DFT results

When Ti2Mo5 (C2/m) is calculated with DFT-PBE (remark: doubtful: it includes the strain energy of another functional's geometry), the heat of formation is -0.1 eV atom⁻¹. When BiSbSTe2 (Cm) is calculated with DFT-PBE (remark: doubtful: it includes the strain energy of another functional's geometry), the heat of formation is -0.2 eV atom⁻¹. We ran MACE-MPA-0 (machine-learned potential) on HfZrSi2O8 (I-4) and found that its heat of formation is -3.2 eV atom⁻¹. When TiIrO4 (Cmmm) is calculated with r²SCAN+D3(BJ)-ATM, the heat of formation is -2.1 eV atom⁻¹.